## ordered Ge0.25Si0.75O2 (No. 143), under biaxial strain of -1.5% in the (0001) plane, other dimensions fixed
rigid-ion Morse (force field) results
ΔE vs. the undeformed cell: 3.491 meV per atom
average of the two in-plane principal stresses (tension taken as positive): -1.737 GPa